First-principles data

* (100)-oriented ZnThO₃ surface in Pnma, orthorhombic: r²SCAN surface energy per unit area 1.08 J/m²
* (010)-oriented MgBeB₄C₄ surface in Cm, monoclinic: r²SCAN surface energy per unit area 2.31 J/m²